Compound, Symmetry, Theory, Result
CaMnHf2N4, "Cmcm, #63", DFT-r2SCAN, mean Bader charge (Ca) 1.49 e; mean Bader charge (Mn) 1.12 e; mean Bader charge (Hf) 2.33 e; mean Bader charge (N) -1.81 e
LaYIrGa, "Amm2, #38", DFT-r2SCAN, mean Bader charge (La) 1.29 e; mean Bader charge (Y) 1.61 e; mean Bader charge (Ir) -1.97 e; mean Bader charge (Ga) -0.92 e
UHCl2, P63/mmc, r²SCAN+rVV10, mean Bader charge (U) 2.00 e; mean Bader charge (H) -0.59 e; mean Bader charge (Cl) -0.70 e
Mn2GaCr3Se8, "R-3m, #166", DFT-r2SCAN, mean Bader charge (Mn) 1.14 e; mean Bader charge (Ga) 1.15 e; mean Bader charge (Cr) 1.28 e; mean Bader charge (Se) -0.91 e
FeH2C8O8F12, "P-1, #2", r²SCAN+U+rVV10, mean Bader charge (Fe) 1.62 e; mean Bader charge (H) 0.67 e; mean Bader charge (C) 1.87 e; mean Bader charge (O) -1.24 e; mean Bader charge (F) -0.67 e
Li2AgNpS4, "P2/m, #10", DFT-r2SCAN, mean Bader charge (Li) 0.90 e; mean Bader charge (Ag) 0.53 e; mean Bader charge (Np) 2.02 e; mean Bader charge (S) -1.09 e
Ba2MoN3, "Cmce, #64", DFT-r2SCAN, mean Bader charge (Ba) 1.37 e; mean Bader charge (Mo) 1.91 e; mean Bader charge (N) -1.55 e
AuIn7, Fm-3m, DFT-r2SCAN, mean Bader charge (Au) -0.72 e; mean Bader charge (In) 0.10 e
La2Rh6SnB, "R-3m, #166", DFT-r2SCAN, mean Bader charge (La) 1.55 e; mean Bader charge (Rh) -0.57 e; mean Bader charge (Sn) 0.20 e; mean Bader charge (B) 0.10 e
Sc3Ni, "Immm, #71", DFT-r2SCAN, mean Bader charge (Ni) -2.47 e
HfTi2Al5, "I4/mmm, #139", DFT-r2SCAN, mean Bader charge (Hf) 0.71 e; mean Bader charge (Ti) 0.76 e; mean Bader charge (Al) -0.45 e
C4H10NO5P, "P-1, #2", r²SCAN+rVV10, mean Bader charge (C) 0.84 e; mean Bader charge (H) 0.12 e; mean Bader charge (P) 3.81 e; mean Bader charge (O) -1.34 e; mean Bader charge (N) -1.65 e